DFT results

Q: What does DFT-r2SCAN give for Co_Pd in RhPdGa [I4mm] (site fraction 1/9)?
A: The substitution energy is 0.74 eV.

Task: estimate the DFT-HSE06 result for the (100) surface of Pb4SnSe2Te3 [I4mm] (4.4 Å film).
Answer: mean distance to the nearest neighbour 2.908 Å, distance between the film's outermost nuclei 4.125 Å and shortest distance between two atoms 2.815 Å

Task: estimate the DFT-HSE06 result for Cr_Zn⁰ in Zn2CrAl3O8 [R-3m] (28 atoms per supercell, pure elements as reference) (remark: doubtful: it includes the strain energy of another functional's geometry).
Answer: formation energy 0.83 eV

Q: What does OFR2 give for a (11-20)-oriented surface of Cd3ZnS3Te [P3m1] (10.3-Å-thick slab)?
A: The ionization potential is 5.35 eV.

Task: estimate the DFT-PBEsol result for a (110)-oriented surface of La2AgCu [Pmc2_1] (7.3-Å-thick slab).
Answer: work function 3.79 eV

Task: estimate the PBEsol+DMFT result for Br_Cl (next to 1 V) in K2VCl3F [Immm] (site fraction 1/15) (remark: not the ground state).
Answer: largest lasting moment of a d shell in the paramagnet 2.968 μB and largest instantaneous moment of a d shell 3.022 μB

Q: What does HSEsol give for Ag2Al2SSe3 [C2]?
A: The onset of strong absorption (10 per μm) is 3.855 eV, the reflectance at 589 nm is 19.04 %, the refractive index at 589 nm is 2.548, the extinction coefficient at 589 nm is 0.000, the refractive index at 193 nm is 2.375 and the extinction coefficient at 193 nm is 1.470.

Q: What does DFT-PBEsol give for a slab cut parallel to the (0001) plane of Pt2AuSn4 (thickness ≈ 9 Å, indices referred to the ordered cell, Ge substituted for the outermost Sn) (remark: doubtful)?
A: The density of states within about 0.2 eV of the Fermi level is 0.583 states/eV per atom.